First-principles data

Compound  Space group  Case  Theory  Remark  Magnetization M [μ_B/atom]
tetragonal YTi₂Mn₃  P4/mmm, tetragonal  -  PBEsol+U  -  0.59
monoclinic CrCuTe₄  P2/m, monoclinic  -  PBEsol+SOC  -  0.45
VS2  R-3m  -  r2SCAN  -  0.32
rhombohedral ZnRhF₆  R3̄, rhombohedral  (0001) biaxial strain, ε = +2.4%  HSE06  -  0.12
hexagonal ordered Mg₀.₅Zn₁.₅Ni  P6/mmm, hexagonal  lattice parameters set to MgPd₂Zn₃ values  r²SCAN+rVV10  -  0.00
trigonal TiV₂S₄Se₂  P3̄m1, trigonal  lattice parameters set to TiSn₂S₄Se₂ values  vdW-DF-cx  -  0.24
tetragonal YCo₂P₂  I4/mmm, tetragonal  -  r2SCAN  -  0.32
trigonal VTe₂  P3̄m1, trigonal  lattice parameters set to SnTe₂ values  rVV10  -  0.57
hexagonal SrNi  P6₃/mmc, hexagonal  lattice parameters set to BaNi values  v2-sregTM  -  0.20
wolframite-type NiMoO₄  -  (001) biaxial strain, ε = -1%  PBEsol  not the ground state  0.33
trigonal MoRuIrO₆  P3m1, trigonal  -  r2SCAN  -  0.21
cubic ordered Hf₀.₅Zr₀.₅Mn₂  F4̄3m, cubic  uniaxial [110] strain of +1%  AM05  -  0.46